{"formula": "PbCdSSe", "sg": "R3m", "case": "(11-20) surface, 8.3 Å film", "xc": "PET-MAD-S 1.6 (machine-learned potential)", "surface formation energy [J/m2]": 0.32}
{"formula": "In2Al2PSb3", "sg": "Pmm2", "case": "Sn substituting for In (next to 4 Sb), 25% Sn", "xc": "DFT-PBEsol", "unit-cell edge length a [Å]": 4.393, "lattice parameter b [Å]": 8.739, "unit-cell parameter c [Å]": 6.174, "mean distance between the dopant and its 4 nearest neighbours [Å]": 2.847, "volume change per atom [%]": 1.184}
{"formula": "monoclinic Ga₄AlAs₅", "sg": "Cm", "case": "(112̄0) surface, 6.0 Å thin film", "xc": "DFT-PBEsol", "ionization potential (IP) [eV]": 5.10}
{"formula": "Au", "xc": "DFT-PBEsol", "remark": "doubtful", "near-Fermi-level density of states (DOS, window half-width ≈ 0.4 eV) [states/eV per atom]": 0.345}
{"formula": "MoS2", "case": "neutral S vacancy in a sheet, under +1.2% of biaxial strain in its plane, 36-atom cell, S-rich", "xc": "revTPSS", "remark": "doubtful: it includes the strain energy of another functional's geometry", "E_f [eV]": 3.00}
{"formula": "cubic Sn₃PbSe₄", "sg": "Pm3̄m", "xc": "hybrid DFT (HSE06)", "calculated E_gap [eV]": 0.00}
{"formula": "NiRh2S4", "sg": "Fd-3m", "xc": "DFT-PBE", "cell volume per atom [A^3/atom]": 16.4}
{"formula": "half-Heusler TaCoSb", "case": "neutral Sb monovacancy (V_Sb), periodic cell with 24 atoms", "xc": "DFT-PBE", "remark": "doubtful", "near-Fermi-level density of states (DOS, window half-width ≈ 0.4 eV) [states/eV per atom]": 0.527}
{"formula": "rhombohedral Sn₂SeS₃", "sg": "R3̄m", "case": "S-site As (As_S), site fraction 1/12", "xc": "optB88-vdW", "remark": "doubtful: it includes the strain energy of another functional's geometry", "substitutional energy [eV]": 1.86}
{"formula": "rhombohedral ScZnAlO₄", "sg": "R3m", "xc": "DFT-PBEsol", "cell volume per atom [A^3/atom]": 11.3}
{"formula": "hcp Rh", "sg": "P63/mmc", "case": "(0001) surface, 8.8 Å film", "xc": "DFT-PBE", "surface formation energy [J/m2]": 1.99}
{"formula": "tetragonal TaNbWC₃", "sg": "I4mm", "case": "(110) surface, 6.6 Å thin film", "xc": "DFT (LDA)", "near-Fermi-level density of states (DOS, window half-width ≈ 0.2 eV) [states/eV per atom]": 0.481}